Simulation summary

When tetragonal (P42/nmc) ZrO2 with Mg on 3.12% of the cation sites and compensating vacancies on 1.56% of the O sites (clamped to the polar phase's (111) plane at 0% biaxial strain, in its own lowest orientation, one quasi-random Zr31MgO63 cell) is calculated with r²SCAN+rVV10, the effective coordination of Mg atoms is 4.9, the mean bond length of magnesium atoms is 2.084 Å, the effective coordination of Zr atoms is 6.7, the mean bond length of zirconium atoms is 2.154 Å, the effective coordination of O atoms is 3.4 and the mean bond length of oxygen atoms is 2.153 Å.
When polar orthorhombic (Pca21) HfO$_2$ with Mg on 3.12% of the cation sites and compensating vacancies on 1.56% of the O sites ((111) thin film under +2% biaxial strain, one quasirandom Hf$_{31}$MgO$_{63}$ supercell) is calculated with r²SCAN+rVV10, the effective coordination of Mg atoms is 5.4, the mean bond length of magnesium atoms is 2.121 Å, the effective coordination of Hf atoms is 6.6, the mean bond length of hafnium atoms is 2.137 Å, the effective coordination of O atoms is 3.4 and the mean bond length of oxygen atoms is 2.137 Å.